First-principles data

Compound & System & Functional & Remark & Distance from the attacked La to the leaving O [Å] & Distance from the attacked La to the molecule's O [Å] & Distance from the molecule's O to the transferred H [Å] & Distance from the leaving O to the transferred H [Å] \\
\hline
non-crystalline La₂Si₂O₇ & reaction La-O + H2O → La-OH + H-O of one molecule with one La-O bond, FS of the reaction at a single 2.16 Å bond chosen for low ETS, 6 O around the attacked La and 3 La around the leaving O, its other bonds at 127° and 138° to this one & r2SCAN+rVV10 & a learned potential made the glass; other bonds change too; the attacked bond doesn't fully break & 2.44 & 2.34 & 2.98 & 0.98 \\
amorphous LaAlO3 & reaction La-O + H2O → La-OH + H-O of one molecule with one La-O bond, at one 2.48 Å bond picked as typical, with the attacked La bonded to 8 O, and the leaving O to 4 La at angles of 94°, 98° and 147° to the bond, in the product & r2SCAN+rVV10 & a learned potential made the glass; other bonds change too; the attacked bond doesn't fully break & 2.64 & 2.53 & 3.49 & 0.98 \\